First-principles data

Task: estimate the harmonic transition-state theory on rev-vdW-DF2 result for CH3O* → HCHO* + H* on Ru(0001) (remark: this method missed its lab check on barriers).
Answer: decadic logarithm of the forward rate coefficient in s⁻¹ at 200 °C 6.7, decadic logarithm of the forward rate coefficient in s⁻¹ at 300 °C 7.7, decadic logarithm of the forward rate coefficient in s⁻¹ at 400 °C 8.5 and common logarithm of the rate constant of the back reaction in s⁻¹ per site, at 300 °C and unit coverages 6.9